Calculated properties

1. Mg4AlSn in P4/mmm, (101) surface, 7.7 Å film: HSE06 (remark: doubtful) work function 3.5 eV
2. NbRu2Al in Fm-3m, Co incorporated on the Ru sublattice, 1 out of 16: r2SCAN lattice constant a 6.140 Å, mean distance from the doped site to its 8 nearest neighbours 2.639 Å, change in volume per atom -0.697 %